DFT results

| Crystal | Symmetry | System | Theory | Remark | Result |
|---|---|---|---|---|---|
| reaction ZrF* + H* → Zr* + HF* on Al-terminated D023-ZrAl3(110) | - | - | r2SCAN+rVV10//rev-vdW-DF2 | the same calculation in rev-vdW-DF2 missed its lab check; the saddle is only one stage's, and another may be higher; DFT didn't follow the whole path | E_act vs. separately adsorbed reactants 2.70 eV |
| reaction Mo(CH2CHCH2)Cp(CO)2* → Mo(CH2CHCH)Cp(CO)2* + H* on Mo(110) precovered with 9.1 NH per nm² | - | simulation cell of 1.75 nm² in the surface plane | r2SCAN+rVV10//rev-vdW-DF2 | the same calculation in rev-vdW-DF2 missed its lab check on clean surfaces' barriers; the layer has a lower arrangement that the search missed; the layer rearranges into a higher form than its reference, and a lower one may exist | intrinsic activation energy of the surface step, from the adsorbed reactant 1.04 eV; transition-state level on the energy profile, with the gas-phase reactant as zero -2.55 eV |
| cubic Y2O3 | Ia-3 | Al on Y's site next to interstitial H, charge +1, on the Y site with 6 O at 2.25 to 2.33 Å | r2SCAN | such values missed their lab check, which had only other elements | initial-state Y 3d BE shift vs. pristine bulk (one atom, 3.4 Å from defect center) 0.42 eV; average initial-state Y 3d core-level shift (CLS, binding-energy scale) from pristine bulk for 2 atoms in the shell 3.6 Å from the defect center, lower in value of the shell's 2 environments 0.29 eV; initial-state Y 3d core-level binding energy shift relative to the pristine crystal for an atom 3.6 Å from the defect center (higher value of 2 inequivalent site types at that distance) 0.37 eV; initial-state Y 3d BE shift vs. pristine bulk (one atom, 3.9 Å from defect center) 0.57 eV; initial-state Y 3d BE shift vs. pristine bulk (one atom, 4.0 Å from defect center) 0.55 eV; initial-state Y 3d ΔBE referenced to the defect-free host (1 atom, distance to defect center 4.1 Å, algebraic minimum over 2 nonequivalent sites at that distance) 0.30 eV |
| a-In-Zn-O (cation ratio In:Zn = 1:3) | - | O atom (bonded to 4 Zn at 1.90 to 2.02 Å), quenched structure 6, no defects | HSE06 on r2SCAN geometries | such values missed their lab check; a learned potential made the glass | ¹⁷O NMR quadrupolar coupling parameter C_Q 1.77 MHz |
| alpha-Al2O3 | - | F-Zr pair (F(O)–Zr(Al)), +1 charge state, S = 1/2, symmetry close to C1 | HSE06 | - | net spin magnetization summed over all Al sites 0.06 electrons; net spin magnetization summed over all F sites 0.08 electrons; net spin magnetization summed over all O sites 0.19 electrons; net spin magnetization summed over all Zr sites 0.68 electrons |
| a-In-Zn-O (cation ratio In:Zn = 1:5) | - | O atom (bonded to 1 In and 3 Zn; 2.97 Å from the defect) at an O vacancy with one H 4.0 Å away (charge -1; as H on metal; the missing O was bonded to 4 Zn; the metals nearest to the vacant site are In at 1.9 Å, Zn at 2.0 Å, Zn at 2.0 Å, Zn at 2.0 Å and In at 3.2 Å) | r2SCAN | not checked against measurements; a learned potential made the glass; it may ionize in a larger cell; metals trap two of the electrons, and in HSE06 such forms are almost never as stable as charge +1; without the cell's charged background, about 0.2 eV higher per unit of positive charge; with the core hole its sign may differ | initial-state O 1s core-level binding energy shift relative to the O average in the defect-free film 0.29 eV; ΔEB(O 1s, initial state) with respect to the same site in the defect-free cell 0.01 eV |
| antipolar Pbca-ZrO2 with 3.12% of the host cations replaced by strontium and 6.25% by tantalum | - | zero pressure, one Zr29Ta2SrO64 SQS | r2SCAN+rVV10 | not checked against measurements | smallest of the three pseudocubic lattice parameters 5.038 Å; intermediate edge length of the pseudocubic cell 5.092 Å; longest edge of the pseudocubic cell 5.263 Å |
| reaction Al(CH3)3* → Al(CH3)2* + CH3* on Al-terminated γ-TiAl(110) precovered with 4.4 N(CH3)2 per nm² | - | simulation cell of 1.37 nm² in the surface plane | rev-vdW-DF2 | the saddle has no imaginary mode on a rigid slab; the layer rearranges into a higher form than its reference, and a lower one may exist | breaking Al-C bond distance at the TS 2.41 Å; net atomic Bader charges summed over the adsorbate in the transition state -0.11 e; zero-point energy contribution to the forward activation barrier 0.05 eV |
| S/1T-PtS2 monolayer (single adatom) | - | - | transition-state theory on PBEsol | the same calculation in r2SCAN+rVV10 missed its lab check on barriers; the prefactor is assumed, and may be tenfold off | single-path hopping rate in the most favorable direction at 25 °C 1.1e-08 s⁻¹; single-path hopping rate in the most favorable direction at 100 °C 0.00020 s⁻¹; single-path hopping rate in the most favorable direction at 250 °C 16 s⁻¹; single-path hopping rate in the most favorable direction at 400 °C 9000 s⁻¹ |
| bare W(100) | - | one impact of a neutral 15 eV He atom, incident along the normal, on a line that passes 1.18 Å from W at the top and 1.37 Å from W 1.5 Å below the top, slab at 0 K, depths below the host's highest atom, negative above it | r2SCAN molecular dynamics | one trajectory, not a mean | projectile depth in the 614.8 fs snapshot 1.24 Å |
| rhenium cluster (n = 4) on a bare TiC(100) substrate | - | unreacted with the surface | PBEsol | the same calculation in r2SCAN+rVV10 missed its lab check | heaped or upright minus flat-lying energy difference 3.07 eV |
| amorphous InGaZnO_x (In/Ga/Zn molar ratio 2/1/2) | - | nearest metal to an H on metal at an O vacancy holding one H (charge -1; with two electrons trapped on metals) | LAK ΔSCF on r2SCAN geometries | not checked against measurements; a learned potential made the glass; some sites may ionize in a larger cell; most sites are probably less stable than at charge +1 | 1-standard-deviation spread of the Zn 2p XPS chemical shift over the 7 sites at which that atom is zinc 0.20 eV |
| amorphous Ta2O5 between TiN(001) electrodes with 5.2 more O per nm² | - | N atom (bonded to 6 Ti at 2.08 to 2.30 Å; 2.9 Å from the defect's centre; 2.1 Å into the electrode from the electrode's outer plane) at an N vacancy (in the electrode's outer plane) in a stack | LAK ΔSCF on r2SCAN geometries | atoms' shifts narrowly missed their lab check; one small model of the interface | N 1s XPS peak position in binding energy (EF = 0, calibrated to one measured peak) 397.02 eV; N 1s BE shift vs. the mean BE inside the defect-free electrode -0.19 eV |
| noncentrosymmetric orthorhombic Pca2₁ polymorph of ZrO2 | - | epitaxial constraint: polar phase (101), biaxial strain 0%, orientation chosen by lowest energy for this phase | HSE06 on r2SCAN+rVV10 geometries | not checked against measurements | shift of the highest occupied level from its position in the polar Pca2_1 film, using anion alignment 0.00 eV; ΔEC relative to the polar Pca21 film (aligned at the anions) 0.00 eV |
| two-layer HfSSe on SnS2 heterostructure in the AbC AcB stacking, with S-Hf-Se sequence from the bottom in the top layer | - | stacking written from the bottom layer up, anion sites capitalized, lattice mismatch fully accommodated by strain | optB86b-vdW | not checked against measurements; sensitive to the choice of valence shells | interlayer separation measured between the facing planes of atoms 3.037 Å |
| Dy2O3 | Ia-3, #206 | Pd atom occupying a Dy lattice site, Wyckoff 8a site, 6-fold coordinated by O, mean neighbour distance 2.28 Å | DD-RSH-CAM | a further charge may be stable | lowest stable defect charge state -3 e |